{"formula": "Cs3As", "sg": "P63cm", "xc": "HSE06", "calculated VBM–CBM gap [eV]": 0.67}
{"formula": "intermetallic TiNi2Cu2", "sg": "No. 71", "xc": "r2SCAN", "average atomic basin volume of titanium from Bader analysis [Å^3]": 9.2, "average atomic basin volume of nickel from Bader analysis [Å^3]": 13.4, "average atomic basin volume of copper from Bader analysis [Å^3]": 11.8}